Calculated properties

Si at the As position (Si_As) in monoclinic ordered CdGeP1.5As0.5 (C2) (substitution level 1/4) was studied in rev-vdW-DF2 (remark: doubtful: it includes the strain energy of another functional's geometry), where its substitution energy equals 1.22 eV.

Within PET-OMat-S (machine-learned potential), Au at the Ag position (Au_Ag) in tetragonal Y2AgSn (P4/mmm) (substitution level 1/8) is found to have a substitution energy of -0.85 eV.

Within SevenNet-l3i5 (machine-learned potential), As at the Ge position (As_Ge) in hexagonal Ti2Co3Ge (P63/mmc) (substitution level 1/6) is found to have a substitution energy of -0.17 eV.

Within HSE06 hybrid DFT, Ge at the Al position (Ge_Al) in tetragonal Sr3AlO4F (I4/mcm) (substitution level 1/4) (remark: doubtful: it includes the strain energy of another functional's geometry) is found to have a substitution energy of 5.85 eV.

Within DFT (PBEsol), Cl at the N position (Cl_N) in tetragonal Mn7PdN2 (P4/mmm) (substitution level 1/8) (remark: doubtful) is found to have a substitution energy of 4.42 eV.

C at the N position (C_N) in tetragonal RaHN (I4mm) (substitution level 1/8) was studied in HSE06 hybrid DFT, where its substitution energy equals 3.56 eV.

P at the Se position (P_Se) (site 2 of 2) in tetragonal La8GeSe7 (I4/mmm) (substitution level 1/14) was studied in PET-MAD-S 1.6 (machine-learned potential), where its substitution energy equals 0.64 eV.

Ta at the Bi position (Ta_Bi) in paraguanajuatite (bismuth selenide) (substitution level 1/14) was studied in r2SCAN+rVV10 (remark: doubtful), where its substitution energy equals 0.22 eV.

Within r2SCAN meta-GGA, S at the O position (S_O) (next to 2 Ca and 2 Sn) in orthorhombic Ca3Sn2O7 (Cmc21) (substitution level 1/14) is found to have a substitution energy of 3.42 eV.

Mg at the Li position (Mg_Li) in orthorhombic LiB6C (Amm2) (substitution level 1/8) was studied in r2SCAN+D3(BJ)-ATM, where its substitution energy equals 1.71 eV.

C substituting for N (site 1 of 4) in GaAl2N3 (C2/m) (1 in 18) was studied in HSE06 hybrid DFT, where its substitution energy equals 4.63 eV.

Cu at the Ge position (Cu_Ge) (4-fold site) in tetragonal Ge3N4 (germanium nitride) (I41/amd) (substitution level 1/12) was studied in TPSS (remark: doubtful: it includes the strain energy of another functional's geometry), where its substitution energy equals 4.28 eV.

Within optB88-vdW, Na at the Ca position (Na_Ca) in tetragonal ordered CsCaP0.5As0.5 (P4mm) (substitution level 1/8) (remark: doubtful: it includes the strain energy of another functional's geometry) is found to have a substitution energy of 2.09 eV.

Within r2SCAN+D3(BJ), Ga at the Cd position (Ga_Cd) in rhombohedral ordered Cd0.25Zn0.75Se0.75Te0.25 (R3m) (substitution level 1/4) is found to have a substitution energy of 1.29 eV.

Cd at the Al position (Cd_Al) (site 3 of 3) in monoclinic Ga2Al3BAs6 (Cm) (substitution level 1/18) was studied in DFT (PBEsol), where its substitution energy equals 1.21 eV.

S substituting for Te (site 2 of 2) in Nb2Te (C2/m) (1 in 12) was studied in SevenNet-l3i5 (machine-learned potential), where its substitution energy equals -0.99 eV.

Within DFT-LDA, Rh substituting for Ir in A15 Ti3Ir (Pm-3n) (1 in 8) (remark: doubtful: it includes the strain energy of another functional's geometry) is found to have a substitution energy of 0.67 eV.

Within r2SCAN+D3(BJ), Pd at the Cu position (Pd_Cu) in stannite Cu2HgSiTe4 (substitution level 1/8) is found to have a substitution energy of 0.29 eV.

Within r2SCAN meta-GGA, Nb at the Ta position (Nb_Ta) in D022 tantalum trialuminide (substitution level 1/9) is found to have a substitution energy of -0.47 eV.

Pb at the K position (Pb_K) in triclinic K2AuMnBr6 (P-1) (substitution level 1/6) was studied in HSE06 hybrid DFT, where its substitution energy equals 1.25 eV.

Within SevenNet-0+D3(BJ) (machine-learned potential), P at the S position (P_S) (site 3 of 3) in trigonal ZrSn2S3Se3 (P3m1) (substitution level 1/12) is found to have a substitution energy of 1.08 eV.

Sb substituting for Bi in Ti4SnBiN2 (P-6m2) (1 in 4) was studied in OFR2 (remark: doubtful: it includes the strain energy of another functional's geometry), where its substitution energy equals -0.67 eV.

Ag at the Sr position (Ag_Sr) in orthorhombic BaSrSnO4 (Cmcm) (substitution level 1/6) was studied in HSE06 hybrid DFT (remark: doubtful: it includes the strain energy of another functional's geometry), where its substitution energy equals 7.56 eV.

Co at the Pt position (Co_Pt) (site 3 of 5) in tetragonal Mg3CrPt12 (P4/mmm) (substitution level 1/24) was studied in MACE-MPA-0 (machine-learned potential), where its substitution energy equals 0.80 eV.